crystal & space group & functional & result \\
\hline
NaCo2B2 & I4/mmm & r2SCAN & magnetic moment 0.00 μ_B/atom \\
CrVN$_2$ & P$\bar{6}$m2, no. 187 & PBE & mass density 6.53 g/cc; energy above the convex hull of competing phases 27 meV/atom; cohesive energy 5.83 eV atom⁻¹; density of states at the Fermi level 0.65 per eV per atom \\
YThTeBr5 & Pm & r2SCAN+rVV10 & calculated smallest valence-to-conduction band separation at the same k-point 2.12 eV \\
EuTh2As2 & R-3m & r2SCAN & formation energy -1.12 eV atom⁻¹ \\
RbAu2TaTe4 & P2 & r2SCAN & formation energy -0.51 eV atom⁻¹ \\
KMgSb & P4/nmm, no. 129 & PBE & mass density 3.15 g/cc; cohesive energy 2.29 eV atom⁻¹ \\
Li$_2$CoBr$_2$Cl$_2$ & Cmmm, no. 65 & r2SCAN+rVV10 & volume 20.2 Å^3/atom \\
La2BiO2 & I4/mmm & r2SCAN & bulk elastic modulus 64 GPa \\
Li$_{17}$Cr$_7$O$_{24}$ & P1, no. 1 & r2SCAN & formation energy -2.20 eV atom⁻¹ \\
Mn$_3$Ru$_3$SiAs$_2$ & P$\bar{6}$2m, no. 189 & r2SCAN & mass density 8.34 g/cc; energy above the convex hull of competing phases -38 meV/atom; cohesive energy 4.85 eV atom⁻¹; density of states at the Fermi level 0.08 per eV per atom \\
LaIrSi2 & Cmcm & r2SCAN & bulk elastic modulus 128 GPa \\
Ga$_2$BeRu$_2$Nd & No. 123 & PBE & mass density 8.04 g/cc; energy above the convex hull of competing phases 0 meV/atom; density of states at the Fermi level 0.40 per eV per atom \\